We ran TASK on ZrO2 [No. 29] (biaxially strained by -1% in the (010) plane) and found that its theoretical VBM–CBM gap is 5.12 eV. Experiment gives ZrO2 (phase not stated) a band gap of 5.8 eV (gate oxide).